Simulation summary

NaLiZnTe2 [P3m1] by r2SCAN, for one domain at 0 K → size of the longitudinal piezoelectric coefficient d along c 7.1 pC/N
Ca7ZrTi8N16 [P4mm] by r2SCAN meta-GGA → density 3.84 g/cm³, energy above competing phases 93 meV/atom, cohesive energy 5.80 eV/atom, states at Fermi level 0.36 per eV per atom
W5Mo [P-3m1], (01-12) surface plane by r2SCAN+rVV10 → surface energy 3.84 J/m²
Ba2HfTiO6 [P4/mmm], gap: G0W0 by the Bethe-Salpeter equation (on r2SCAN's bands) → binding energy of the lowest singlet exciton by the Bethe-Salpeter equation 0.320 eV, separation of the first bright exciton from the lowest singlet 0.000 meV, separation of the lowest singlet from the first that isn't dark 0.000 meV, total oscillator strength of the first bright exciton 0.53 per nm³, best-polarised oscillator strength of the first bright exciton 0.8 per nm³, height of the lowest singlet exciton above the lowest triplet 15.7 meV
In2Se3 [P-3m1] by HSE06 hybrid DFT → calculated least direct gap 1.16 eV; vs measured: In2Se3 (phase not stated): smallest direct gap = 1.42 eV (direct)
ScHfN2 [R-3m] by r2SCAN meta-GGA → magnetic moment 0.00 μB per atom
Li5AuB6C6 [R-3m] by r2SCAN meta-GGA → formation energy -0.32 eV per atom
aluminum antimonate [I41md], temperature: 300, mass of: Sb, mass: 180.9 by Boltzmann equation in PET-MAD, on a structure that the potential relaxed and DFT didn't, with Sb's mass set to 180.9 → mean lattice thermal conductivity at 300 K by the Boltzmann equation in a learned potential, with one element's mass changed 25.85 W/(m K), lattice thermal conductivity in its best direction at 300 K by the Boltzmann equation in a learned potential, with one element's mass changed 30.98 W/(m K), lattice thermal conductivity in its worst direction at 300 K by the Boltzmann equation in a learned potential, with one element's mass changed 23.29 W/(m K), ratio of the best direction's lattice thermal conductivity to the worst's at 300 K by the Boltzmann equation in a learned potential, with one element's mass changed 1.33, mean lattice thermal conductivity with one isotope of each element at 300 K by the Boltzmann equation in a learned potential, with one element's mass changed 26.11 W/(m K), mean width of the phonons, as a share of their frequency, at 300 K by the Boltzmann equation in a learned potential, with one element's mass changed 0.80 %
Ti3V2O11 [C2/c], gap: own, wavelength: 248, period: 100, width: 30, height: 150 by r2SCAN+U, with independent particles → film's refractive index n at 248 nm 2.13, film's extinction coefficient k at 248 nm 1.68
Ba2Pt2PbGe [P21] by r2SCAN meta-GGA → magnetic moment 0.00 μB per atom
Cu2BeSiS4 [I-4] by r2SCAN meta-GGA → magnetic moment 0.00 μB per atom
Mn2Co7Ge3 [I4/mmm] by r2SCAN meta-GGA → formation energy -0.20 eV per atom